1. Ga3AlP4 (space group P-43m), Li_Al, chemically ordered alloy: r2SCAN (remark: this charge state isn't settled) Bader charge of the Li atom (defect charge 0) 0.86 e
2. fluorinated monoclinic HfO2(-111), with 18.3 F per nm², one impact of a neutral 5 eV O atom, incident along the normal, on a line that passes 1.14 Å from F 1.0 Å above the top and 1.30 Å from Hf 0.5 Å below the top, slab at 0 K, at the moment of the greatest force on the projectile: r2SCAN molecular dynamics (remark: one trajectory, not a mean) force on the projectile 10.8 eV/Å, distance from the projectile to the nearest O atom 1.28 Å, depth of the projectile (below the host's highest atom, negative above it) -0.15 Å
3. In-Ga-Zn oxide (amorphous, 2:1:3 metal atomic ratio), O atom (bonded to 4 Zn; 3.06 Å from the defect) at an O vacancy holding two H (charge +2; as one H on metal and a hydroxyl; the missing O was bonded to 1 Ga and 3 Zn; nearest metals Zn at 1.9 Å, Zn at 2.0 Å, Zn at 2.3 Å, Ga at 3.1 Å and Zn at 3.4 Å): r2SCAN (remark: such values missed their lab check; a learned potential made the glass) quadrupole coupling C_Q of ¹⁷O -2.47 MHz, field-gradient asymmetry η 0.59
4. gaseous Ge(OAc)2, name: bis(acetato)germanium: binary-encounter-Bethe (BEB) theory on G0W0 levels//ωB97X-D3(BJ) (remark: not checked against measurements) total electron-impact ionization cross section at 10 eV 0.0524 Å², total electron-impact ionization cross section at 12 eV 0.458 Å², total electron-impact ionization cross section at 15 eV 1.86 Å², total electron-impact ionization cross section at 20 eV 5.57 Å², total electron-impact ionization cross section at 30 eV 11.5 Å², total electron-impact ionization cross section at 50 eV 17.0 Å²
5. (101) surface of α-cristobalite SiO2 with 4.9 Q³ silanols per nm², reaction O-SiMe2Cl* + H2O → O-SiMe2(OH)* + HCl (co-reactant's ligand exchange; following O-H* + SiMe2Cl2 → O-SiMe2Cl* + HCl; the grafted Si is bonded to one O of the surface), simulation cell of area 1.63 nm²: transition-state theory on HSE06-D3(BJ)//r2SCAN+rVV10 with a ωB97M-V cluster correction (remark: r2SCAN+rVV10 missed its lab check on barriers; a higher saddle may lie on the way) log10 of the rate of crossing the barrier in s⁻¹ (from the gas at 1 Torr, per free site, 100 °C) -5.5, log10 of the rate of crossing the barrier in s⁻¹ (from the gas at 1 Torr, per free site, 200 °C) -4.2, log10 of the rate of crossing the barrier in s⁻¹ (from the gas at 1 Torr, per free site, 300 °C) -3.4, log10 of the rate of crossing the barrier in s⁻¹ (from the gas at 1 Torr, per free site, 400 °C) -2.8, log10 of the rate constant of crossing the barrier in s⁻¹ (from the adsorbed state, 100 °C) -3.8, log10 of the rate constant of crossing the barrier in s⁻¹ (from the adsorbed state, 200 °C) -0.7
6. amorphous InGaZnO4 cooled from the melt at 3 K/ps, O atom (bonded to 2 In and 1 Zn; 3.64 Å from the defect) at an O vacancy with one H 4.4 Å away (charge +1; as H on metal; the missing O was bonded to 2 Ga and 1 Zn; the metals nearest to the vacant site are Ga at 1.8 Å, Ga at 2.0 Å, Zn at 2.7 Å, Zn at 2.9 Å and Zn at 3.2 Å): LAK on r2SCAN geometries (remark: such values missed their lab check; a learned potential made the glass) quadrupole coupling C_Q of ¹⁷O 4.27 MHz
7. Ge(100)-(2×1):H with H–Ge–Ge–H dimers, surface Ge atom (bonded to 3 Ge, and to Ta of the adsorbate; 0.3 Å above the adsorbate-free surface's top heavy atom) beside the adsorbed product of the step Ge-H* + Ta(NMe2)5 → Ge-Ta(NMe2)4* + HNMe2, adsorbate coverage of 0.78 per nm²: r2SCAN on r2SCAN+rVV10 geometries (remark: the product may have lower forms) Bader charge of Ge (ground state) -0.18 e, Bader charge of Ge (with the core hole, counting its charge) -0.43 e
8. Nb4N3 (space group I4/mmm), migration of the iridium interstitial: optB86b-vdW on r2SCAN geometries (remark: not checked against measurements) migration barrier (within the (001) plane) 3.34 eV, upper bound on the migration barrier (in all three dimensions) 4.13 eV, solution energy at the highest saddle (against bulk Ir) 7.81 eV